Compound	Space group	Functional	Result
Mo3AuN	Pm-3m	r2SCAN meta-GGA	average Bader volume of Mo 13.7 Å3; average Bader volume of Au 20.2 Å3; average Bader volume of N 8.1 Å3
InSnF3	Cm	r²SCAN+rVV10	average Bader volume of In 28.1 Å3; average Bader volume of Sn 24.2 Å3; average Bader volume of F 14.6 Å3
ScPtIn4 intermetallic	Cmcm	r2SCAN meta-GGA	average Bader volume of Sc 14.0 Å3; average Bader volume of Pt 25.6 Å3; average Bader volume of In 23.6 Å3
cesium rubidium titanium chloride Cs2RbTiCl6	C2/m	r²SCAN+U+rVV10	average Bader volume of Cs 40.6 Å3; average Bader volume of Rb 25.9 Å3; average Bader volume of Ti 9.4 Å3; average Bader volume of Cl 34.3 Å3
YbAuIn2 intermetallic	Cmcm	r2SCAN meta-GGA	average Bader volume of Yb 17.9 Å3; average Bader volume of Au 27.2 Å3; average Bader volume of In 23.8 Å3
Mg2AgAl intermetallic	Amm2	r2SCAN meta-GGA	average Bader volume of Mg 7.1 Å3; average Bader volume of Ag 33.0 Å3; average Bader volume of Al 28.6 Å3
Zn5In intermetallic	P4/mmm	r2SCAN meta-GGA	average Bader volume of Zn 15.3 Å3; average Bader volume of In 21.4 Å3
titanium nickel arsenide Ti4Ni2As3	Amm2	r2SCAN meta-GGA	average Bader volume of Ti 10.9 Å3; average Bader volume of Ni 13.1 Å3; average Bader volume of As 19.8 Å3
Pd2AgAu intermetallic	R3m	r2SCAN meta-GGA	average Bader volume of Pd 15.7 Å3; average Bader volume of Ag 15.6 Å3; average Bader volume of Au 17.4 Å3
Cu2AgSn intermetallic	Fm-3m	r2SCAN meta-GGA	average Bader volume of Cu 13.1 Å3; average Bader volume of Ag 16.9 Å3; average Bader volume of Sn 19.4 Å3
G-phase Ta6Ni16Ge7	-	r2SCAN meta-GGA	average Bader volume of Ta 14.7 Å3; average Bader volume of Ni 11.6 Å3; average Bader volume of Ge 12.7 Å3
V2RhAl2 intermetallic	I4/mmm	r2SCAN meta-GGA	average Bader volume of V 13.1 Å3; average Bader volume of Rh 24.5 Å3; average Bader volume of Al 8.9 Å3